Simulation summary

alpha-Al2O3 [R-3c], C on Al's site next to Cl on O's site, charge +1, spin 1/2, about C1 symmetry, nucleus: C with 3 O at 1.35 to 1.41 Å, part of the defect and with the most spin
functional: r2SCAN on HSE06 geometries
site spin magnetisation (Voronoi-cell integration): 0.697 electrons